First-principles data

[r²SCAN] Ga4 Sn1 Zn2 (space group C2/m): NN Zn–Zn separation = 2.46 angstrom, NN Ga–Ga separation = 2.60 angstrom, Ga–Sn nearest-neighbor distance = 3.09 angstrom
[r²SCAN] L12 La3In: La 5d orbital occupancy per atom = 2.3, occupied La 5d band center relative to the Fermi level = -1.03 eV, La 4f orbital occupancy per atom = 0.1, occupied La 4f band center relative to the Fermi level = -0.73 eV, In 5s orbital occupancy per atom = 1.2, occupied In 5s band center relative to the Fermi level = -5.15 eV
[HSE06] As2 Bi1 S4 (space group P1): calculated minimum direct band gap = 1.95 eV, bandgap calculated with spin–orbit coupling (SOC) = 1.36 eV, calculated lowest direct bandgap including spin-orbit interaction = 1.48 eV
[r²SCAN] Ag2 Ba3 Rh1 (space group Pnma): principal component of the electric field gradient at the rhodium site = 5.79 ×10²¹ V/m², (V_xx − V_yy)/V_zz at the Rh site = 0.48